rev-vdW-DF2 gives the surface reaction Co(CO)4(ads) → Co(CO)3(ads) + CO(ads) on Co/Si-terminated CoSi(100) with preadsorbed Si at a coverage of 13.7 nm⁻² (periodic surface cell of 1.17 square nanometres) (remark: the saddle has no imaginary mode on a rigid slab; the surface itself rearranges) a Co-C bond length in the transition state (breaking bond) of 2.99 Å, a Q_ads^TS (Bader, net) of -2.51 e and a ΔZPE‡ (forward) of -0.02 eV.
rev-vdW-DF2 gives the reaction CoCp(CO)2* → CoCp(CO)* + CO* on Si-terminated CoSi2(111) precovered with 8.1 Cl per nm² (periodic surface cell of 1.49 square nanometres) (remark: the surface itself rearranges) a Co-C bond length in the transition state (breaking bond) of 2.85 Å, an absolute value of the transition-state imaginary frequency, frozen slab of 101 cm⁻¹, a Q_ads^TS (Bader, net) of 0.62 e and a ΔZPE‡ (forward) of -0.06 eV.